Computed values

* hexagonal CoFeSi in P63/mmc: r²SCAN minimum cobalt–silicon bond distance d_min 2.28 Å, NN Fe–Fe separation 2.47 Å
* tetragonal PdRuCaGe2 in I-4m2: r²SCAN minimum palladium–germanium bond distance d_min 2.46 Å, minimum ruthenium–germanium bond distance d_min 2.46 Å, minimum calcium–germanium bond distance d_min 3.22 Å